Q: What does optB88-vdW//rev-vdW-DF2 give for the dissociation step CH3C(ad) → CH3(ad) + C(ad) on β-Mo2N(001) with mixed Mo/N termination (remark: the same calculation in rev-vdW-DF2 missed its lab check)?
A: The activation energy from the adsorbed reactant is 0.79 eV.

Task: estimate the rev-vdW-DF2 result for the reaction Ru(cyclo[C(C(CH3)2)CHCHC(CH3)CHCH])(chd)* → Ru(chd)* + cyclo[C(C(CH3)2)CHCHC(CH3)CHCH]* on Ru(10-11) (chd: 1,3-cyclohexadiene) (remark: this method missed its lab check; close to its periodic image, so may depend on the cell's size).
Answer: activation energy from the adsorbed reactant 0.66 eV